DFT (r2SCAN) run on cubic BaSrZnSeO6 (space group F-43m) (remark: doubtful) finished: hole eff. mass (directional harmonic avg.) = 1.239 m₀